Calculated properties

Within r2SCAN+rVV10 with HSE06 band edges, Pm-3m NdHg(110) on P4/nmm LaOF(001) (remark: this method failed a lab check: a barrier's change between two metals on one substrate; 4f levels left out) is found to have a barrier height ΦBn of 2.15 eV and a barrier height ΦBp of 4.25 eV.

P4/mmm NbIr(101) on Pnma Sr2Sn(100) was studied in r2SCAN+rVV10 with HSE06 band edges (remark: this method failed a lab check: a barrier's change between two metals on one substrate), where its barrier height ΦBn equals 0.527 eV and its barrier height ΦBp equals 0.000377 eV.